First-principles data

Na3HF2(001) surface (C2/m), 19.0 Å film
functional: HSE06@PBE
calculated Eg^dir: 4.726 eV

ordered InTe0.5Se0.5 (C2/m)
functional: revTPSS
calculated Eg^dir: 0.766 eV